Computed values

According to r²SCAN, W substituting for Ru at the I2 intrinsic stacking fault on (0001) in Ru (space group #194) (remark: not checked against measurements) has a ΔE_seg (site adjacent to the fault plane, nearest position, negative = segregation favored) of -0.086 eV. According to RPBE on rescaled rev-vdW-DF2 geometries, Al in place of one Ni atom in the top plane of the Ni-terminated δ-Ni2Si(100) surface (axes b < a < c) (remark: the same calculation in rev-vdW-DF2 missed its lab check on pure metals) has a segregation energy ΔE_seg referenced to a like site 4.4 Å beneath the surface (negative values favour this site) of -0.75 eV. At the HSE06 on r²SCAN geometries level, Fe on In's site at the coherent twin boundary on (111) in InAs (space group F-43m) (a rotation twin, charge 0) (remark: not checked against measurements) shows a ΔE_seg (site adjacent to the fault plane, nearest position, negative = segregation favored) of -0.009 eV. At the HSE06 on r²SCAN geometries level, Mg on Ga's site at the intrinsic stacking fault on (111) in GaSb (space group F-43m) (charge -1) (remark: not checked against measurements) shows a dopant segregation energy at the site closest to the fault plane, taken from the side of the polar fault with the lower dopant energy, negative values meaning segregation is favored of -0.024 eV. According to r²SCAN+rVV10 on rescaled rev-vdW-DF2 geometries, the O_Ni defect 1.7 Å beneath the Ni/Si-terminated (111) surface of NiSi (b < a < c setting, O relaxes off-site) (remark: the same calculation in rev-vdW-DF2 missed its lab check on pure metals; metastable, as the impurity lies lower away from the site; reference state: a whole plane shifted sideways, so it may depend on the slab's size) has a segregation energy ΔE_seg referenced to a like site 4.0 Å beneath the surface (negative values favour this site) of -1.17 eV. According to RPBE on r²SCAN geometries, F_N at the unstable stacking fault along the 1/2[1-10] slip path on (110) in TiN (space group #225) (remark: not checked against measurements; the reference site may not be converged) has a ΔE_seg (site adjacent to the fault plane, nearest position, negative = segregation favored) of -0.560 eV. At the PBEsol on rescaled r²SCAN geometries (VASP) level, C on As's site at the extrinsic stacking fault on (111) in GaAs (space group F-43m) (charge -1) (remark: not checked against measurements; uncertain by about 0.005 eV from the potential step across the fault) shows a dopant segregation energy at the site closest to the fault plane, taken from the side of the polar fault with the lower dopant energy, negative values meaning segregation is favored of 0.023 eV and a dopant segregation energy at the most favorable site near the fault, taken from the side of the polar fault with the lower dopant energy, negative values meaning segregation is favored of 0.019 eV. At the r²SCAN level, W_Al at the unstable stacking fault along the 1/6[11-2] slip path on (111) in Al (space group #225) (remark: not checked against measurements; the reference site may not be converged) shows a ΔE_seg (site adjacent to the fault plane, nearest position, negative = segregation favored) of 0.118 eV, a segregation energy at the lowest-energy site near the fault (negative = bound) of -0.020 eV and a Δγ per 1% of sites (dilute random solution estimate) of 6.5 mJ/m².